crystal  symmetry  functional  volume [Å³ per atom]
Sn2FeLu6  P-62m, No. 189  r2SCAN  25